DFT results

- hexagonal InAu3Ag3(0001) surface (space group No. 176): the study of adsorption in HSE06+D4 (starting from r²SCAN's structures) adsorption energy of hydrogen from HSE06 with the D4 dispersion correction 0.07 eV, adsorption energy of chlorine from HSE06 with the D4 dispersion correction -0.83 eV, E_ads(H) − E_ads(Cl) (HSE06+D4) 0.90 eV
- monoclinic GaTcSc4 (space group No. 11): r²SCAN calculated VBM–CBM gap 0.00 eV
- orthorhombic InCdSbTe(010) surface (space group No. 31): r²SCAN+rVV10 surface energy γ 0.36 J/m2
- trigonal Al2MgGe2(0001) surface (space group No. 164): r²SCAN r²SCAN adsorption energy of O -0.902 eV
- hexagonal trititanium aluminide (space group No. 194), no spin: r²SCAN ΔH_f -0.30 eV per atom [experimental value: Ti3Al (P63/mmc): formation enthalpy -0.26222 eV/atom (from fcc Al and alpha-Ti)]
- tetragonal GaHg2CuTe4 (space group No. 121): the study of doping limits (r²SCAN, against HSE06's band edges) n-type doping limit below the CBM -0.048 eV, p-type dopability limit above the valence band edge 0.05 eV
- monoclinic SnHgCu2Se2S2 (space group No. 5): r²SCAN G-modulus 23 GPa, modulus of elasticity in tension 62 GPa
- rhombohedral ZnCdLi2P2 (space group No. 160): HSE calculated VBM–CBM gap 1.81 eV
- hexagonal Zr2Pa(10-11) surface (space group No. 191): r²SCAN+rVV10 electron work function 3.94 eV
- HoInS2 (space group R-3m): HSE06 with spin-orbit coupling where it matters, averaged at 300 K, over all directions (remark: without spin-orbit coupling) direction-averaged hole mass from HSE06 0.30 m0
- orthorhombic LuSmO3 (space group No. 62): r²SCAN (remark: 4f levels left out) calculated VBM–CBM gap 5.00 eV
- monoclinic Ni3Fe2(110) surface (space group No. 12): r²SCAN electron work function 4.03 eV
- monoclinic RhCu2O5(100) surface (space group No. 15): r²SCAN (remark: on (100), nearest to Cu and O) kinetic barrier to dissociative adsorption of H2 gas with the r2SCAN meta-GGA 0.243 eV, energy barrier for H2 dissociation from the molecularly adsorbed state (r²SCAN) 0.33 eV, transition-state energy E_TS for dissociative adsorption of H2 (r²SCAN) 0.24 eV
- MgMn2(PO4)2 (space group P-1): r²SCAN+U ΔH_f -2.57 eV per atom
- tetragonal zirconium orthogermanate (space group No. 88): r²SCAN+rVV10, with faces that a learned potential relaxed and DFT didn't nanoparticle formation energy ΔE_f at a size of 5 nm, using slab models relaxed only with a machine-learned interatomic potential -2.738 eV per atom
- rucklidgeite (Bi2PbTe4): the study of doping limits (r²SCAN+rVV10, against HSE06's band edges) p-type dopability limit above the valence band edge 0.19 eV, n-type doping limit below the CBM 0.41 eV
- 3R-ScAgO2: r²SCAN free energy of adsorption ΔG_ads of OH 1.61 eV, η_OER 0.94 V, ΔG(OH* → O*) 2.17 eV, absolute deviation of ΔG_O − ΔG_OH from 1.6 eV 0.57 eV
- tetragonal CdMgSe2 (space group No. 115): r²SCAN+rVV10 atomic volume 27.1 Å^3/atom
- tetragonal Sn3AgK(101) surface (space group No. 107): r²SCAN adsorption energy of intact CH4 (r²SCAN) -0.11 eV
- tetragonal AlIn2Sb3 (space group No. 119): r²SCAN net magnetization 0.00 μB/atom
- orthorhombic Sn3InNb12(110) surface (space group No. 47): r²SCAN surface energy γ 2.10 J/m2
- hexagonal Co3GdB2 (space group No. 191): r²SCAN ρ_calc 9.06 g/cc, formation energy ΔE_cp relative to the most competing phases 36 meV/atom, atomization energy per atom 5.47 eV per atom, N(E_F) 0.34 per eV per atom
- triclinic PbCs2O2 (space group No. 2): G0W0@r²SCAN calculated G₀W₀ gap 3.39 eV
- tetragonal Ir2Nb2Pr (space group No. 139), compare: mixture: RPBE against the same mixture relaxed again E_RPBE(compound) − E_RPBE(competing-phase mixture) -39 meV/atom